Simulation summary

Calculations on the etch step (*Ge)(*GeH)2GeBr + Br2(g) → (*GeH)2GeBr2 + *GeBr (Br2 breaking the Ge-Ge back bond) on Ge(110) with one H on each top Ge atom (1.36 nm² cell) with r2SCAN+rVV10 (remark: not checked against measurements) yield a reactant adsorption energy before reaction (negative means binding) of -0.39 eV and a reaction energy with the separated reactants as the zero of energy of -1.38 eV. With RPBE//r2SCAN+rVV10, we obtain for the reaction O-AlMe(OiPr)* + N2O → O-Al(OMe)(OiPr)* + N2 (oxidant's insertion; following O-H* + AlMe2(OiPr) → O-AlMe(OiPr)* + CH4; the grafted Al is bonded to one O and one OH of the surface) on α-cristobalite SiO2(101) with 4.9 single silanols per nm² (1.63 nm² cell) (remark: not checked against measurements) an E_ads before reaction (negative = bound) of 0.10 eV, a reaction energy from separated reactants to separated products of -2.76 eV, an energy change on going from infinitely separated reactants to surface-bound products, before any desorb of -2.69 eV and a desorption energy of the gaseous byproduct of -0.08 eV. Calculations on the reaction N-H* + InEt3 → N-InEt2* + C2H6 (first ligand exchange) on β-Si₃N₄(0001) surface with 6.0 NH₂/nm² and 6.0 NH/nm² (1.50 nm² cell) with HSE06-D3(BJ)//r2SCAN+rVV10 with a ωB97M-V cluster correction (remark: not checked against measurements) yield an E_ads before reaction (negative = bound) of -1.32 eV, a reaction energy from separated reactants to separated products of -1.04 eV, an energy change on going from infinitely separated reactants to surface-bound products, before any desorb of -1.34 eV and a desorption energy of the gaseous byproduct of 0.31 eV.